First-principles data

Calculations on a two-dimensional crystal of Sc4SeTeS4 with PBE yield an energy of mixing from Sc4SeTe5 and Sc4SeS5 as such sheets of 41.99 meV/atom.